First-principles data

1. CoSr2B2O6 in C2/m, biaxial ε∥ = +3%, (001) plane: vdW-DF maximum local spin moment 2.560 μ_B
2. C10H8Cl2CuI2N2 in P-1, +1.5% strain along the [100] axis, no transverse cell relaxation: rVV10 (remark: doubtful) me* 3.53 m_e